DFT results

At the TASK level, an O vacancy with added N near the interface of amorphous SiO2 on amorphous InGaZnO4 (model 2) (1.2 Å into the amorphous InGaZnO4 from interface 1) (remark: one site in one model; shallow levels aren't counted; the defect moves or rebonds away from this site; includes a wider rearrangement of the stack; a more oxidized form may be more stable; its depth differs with its charge) shows a thermodynamically stable charge state with E_F at the valence band maximum of amorphous InGaZnO4 of 5 e.